With PET-OMat-S (machine-learned potential), we obtain for wurtzite ZnS in P63mc (initialized in the wurtzite phase) an energy relative to the P63mc (form 1) structure of 2.04 meV/atom.
Calculations on 6H-SiC in P63mc (P63mc starting geometry (form 2)) with r2SCAN yield an energy relative to the P63mc (form 1) structure of -0.23 meV/atom.